Crystal & Symmetry & Functional & Remark & Energy relative to the composition-weighted average of AuSn$_{4}$Sb$_{5}$ and NiSn$_{4}$Sb$_{5}$ in their I4/mmm forms [meV/atom] \\
\hline
orthorhombic Sn$_{8}$AuNiSb$_{10}$ & Cmmm & HSE & doubtful: the cell and its end members may not have kept one structure & 2.493 \\